Computed values

Formula, Symmetry, System, Method, Remark, Result, experiment
Ta12MoW5, Cm, pair in the middle configuration, DFT (r2SCAN), -, density of states N(E) averaged over approximately EF ± 0.4 eV 0.919 states/eV per atom; pair interaction energy (negative = attractive) -0.003 eV, -
RuRhCr2P4, Pm, -, DFT (PBEsol), not the ground state, Poisson's ratio νH in the Hill approximation 0.265; longitudinal acoustic velocity (polycrystalline average) 6.827 km s⁻¹; transverse elastic wave velocity in the polycrystal 3.859 km s⁻¹; ΘD (elastic) 549.5 K, -
BaAg2SiSe2Te2, Fmm2, "Cl-for-Se substitution (Cl(Se)), 1 out of 8", DFT (LDA), doubtful: it includes the strain energy of another functional's geometry, substitution energy E_sub -0.26 eV, -
NbNi8, I4/mmm, -, DFT (r2SCAN), -, magnetization M 0.28 μB per atom, -
MgTi4InN2, P-6m2, "(11-20) surface, 7.6 Å film", DFT (r2SCAN), -, density of states N(E) averaged over approximately EF ± 0.2 eV 0.711 states/eV per atom, -
SrAu2Zn2, I4/mmm, "(100) surface, 4.2-Å-thick slab", DFT (r2SCAN), "doubtful: the k-mesh, or the interpolation on it, may be too coarse", workfunction 3.43 eV, -
Zr3Ti3NiSb2, P31m, "neutral Sb on the Ti site (Sb(Ti)), 27-atom supercell, referenced to the pure elements", r2SCAN+rVV10, -, formation energy 0.22 eV, -
La2YCo9, C2/m, "Ir-for-Co substitution (Ir(Co)) (12-fold site), 1 out of 27", DFT (PBEsol), -, a-axis lattice constant 8.518 angstrom; b lattice parameter 4.914 angstrom; c-axis lattice parameter 8.784 angstrom; avg. dopant–NN distance (12 neighbors) 2.804 angstrom; relative change in volume per atom 1.235 %, -
TaAsTe, Immm, "(001) surface, 6.4 Å film", PET-OMAD-S (machine-learned potential), -, surface energy γ 1.16 J/m^2, -
RhCo3Al4, P4/mmm, "neutral Al on the Rh site (Al(Rh)), supercell of 32 atoms", DFT (PBEsol), -, largest on-site spin moment 0.224 μ_B, -
YbNi4Au, F-43m, "neutral vacant Yb site (Va(Yb)), supercell of 24 atoms", DFT (r2SCAN), 4f moments left out, density of states N(E) averaged over approximately EF ± 0.4 eV 1.143 states/eV per atom; degree of spin polarisation around EF -63.84 %; largest on-site spin moment 0.649 μ_B, -
Ti3CrN4, R-3m, "neutral Ti-on-Cr antisite, 32-atom cell", DFT (PBEsol), -, density of states N(E) averaged over approximately EF ± 0.4 eV 0.426 states/eV per atom; degree of spin polarisation around EF -0.46 %; net spin magnetic moment per cell 4.974 μ_B; largest on-site spin moment 1.759 μ_B, -
NbSi4C5, P3m1, "Bi-for-Nb substitution (Bi(Nb)), 1 out of 7", GAM, -, density of states N(E) averaged over approximately EF ± 0.4 eV 0.196 states/eV per atom, -
La2TaN3O, Immm, "neutral vacant Ta site (Va(Ta)), 35-atom supercell, referenced to the pure elements", DFT (r2SCAN), doubtful, formation energy 11.37 eV, -
VMo3Ru12, Imm2, -, HISS, -, density of states N(E) averaged over approximately EF ± 0.4 eV 0.867 states/eV per atom, -
La8SnBi3Te4, R-3m, "neutral La vacancy (next to 3 Bi and 3 Te), 32-atom cell", HSEsol, -, density of states N(E) averaged over approximately EF ± 0.4 eV 0.243 states/eV per atom, -
Al6As5Sb, C222, "neutral Sb-on-Al antisite (next to 4 As), 24-atom cell", DFT (PBEsol), -, theoretical largest spacing between adjacent energy levels near the Fermi level 0.205 eV; theoretical electronic gap between occupied and empty levels 0.000 eV, -
Ti2W3N5, P-6m2, "neutral vacant W site (Va(W)) (site 1 of 2), 40-atom supercell, referenced to the pure elements", DFT (LDA), doubtful: it includes the strain energy of another functional's geometry, formation energy 3.42 eV, -
NiCuC4N4, -, two-dimensional crystal, DFT (r2SCAN), -, ionisation energy 6.57 eV, -
TiMoS2Te2, P-6m2, "neutral Te-on-Ti antisite, 24-atom cell", r2SCAN+D3(BJ), -, mean outward NN displacement Δr around the defect 0.166 angstrom; max. displacement of host atoms 0.172 angstrom, -
Ta2Mo, I4/mmm, "(110) surface, 9.1-Å-thick slab", DFT (LDA), -, density of states N(E) averaged over approximately EF ± 0.2 eV 0.857 states/eV per atom, -
Ba2MgGe2O7, P-421m, "Sn-for-Ge substitution (Sn(Ge)), 1 out of 4", DFT (r2SCAN), -, a-axis lattice constant 8.447 angstrom; c-axis lattice parameter 5.628 angstrom; avg. dopant–NN distance (4 neighbors) 1.949 angstrom; relative change in volume per atom 2.630 %, -
Cu2MoSe4, I-42m, "neutral vacant Mo site (Va(Mo)), supercell of 35 atoms", hybrid DFT (HSE06), -, theoretical largest spacing between adjacent energy levels near the Fermi level 0.824 eV; theoretical electronic gap between occupied and empty levels 0.042 eV, -
AgCu4In, F-43m, "neutral vacant Ag site (Va(Ag)), 24-atom supercell, referenced to the pure elements", DFT (LDA), doubtful: it includes the strain energy of another functional's geometry, formation energy 1.11 eV, -
MgScAu2, P63/mmc, "(10-10) surface, 11.8 Å film", PET-OMAD-S (machine-learned potential), -, surface energy γ 1.57 J/m^2, -
ordered Mg0.2Hg0.8Se0.2Te0.8, Imm2, "(010) surface, 6.8-Å-thick slab", DFT (PBEsol), -, surface energy γ 0.25 J/m^2, -
MnPd4Cu4, -, "(110) slab, thickness t ≈ 11 Å (ordered-cell indices), Ag substitution at the outermost Cu sites", DFT (PBEsol), -, density of states N(E) averaged over approximately EF ± 0.2 eV 0.447 states/eV per atom; degree of spin polarisation around EF 0.12 %; largest on-site spin moment 3.731 μ_B, -
chalcopyrite MgSiAs2, -, "Ag-for-Si substitution (Ag(Si)), 1 out of 16", PET-OMat-S (machine-learned potential), -, substitution energy E_sub 2.26 eV, -
InAsO4, I41/amd, "(100) surface, 10.3-Å-thick slab", HSEsol, -, theoretical energy gap 3.55 eV, -
NiCu3, R-3m, "(11-20) surface, 5.0-Å-thick slab", DFT (r2SCAN), doubtful, surface energy γ 2.03 J/m^2, -
K2CdSnS4, I-4, -, HISS, -, theoretical energy gap 3.46 eV, K2CdSnS4 (monoclinic): band gap 2.2 eV
NbMoNi2Al4, P-4m2, "neutral vacant Mo site (Va(Mo)), 32-atom supercell, referenced to the pure elements", r2SCAN+SOC, -, formation energy 0.81 eV, -